DFT results

PBE gives V_Se^× in a sheet of tantalum diselenide (tantalum-rich, 36 atoms/cell) a formation energy of 0.47 eV. PET-OMat-S (machine-learned potential) predicts that Mo_Se^× in Mo2S2SeTe (P3m1) (24 atoms per supercell, pure elements as reference) (remark: doubtful: it includes the strain energy of another functional's geometry) has a formation energy of 4.61 eV. PBE predicts that C_W^× (site 2 of 2) in WSiC2 (P3m1) (32 atoms per supercell, pure elements as reference) (remark: doubtful: it includes the strain energy of another functional's geometry) has a formation energy of 1.60 eV. LDA predicts that Sb_i^× in MnSb2Se4 (P-1) (28 atoms per supercell, pure elements as reference) (remark: not the ground state; doubtful: it includes the strain energy of another functional's geometry) has a formation energy of 0.90 eV.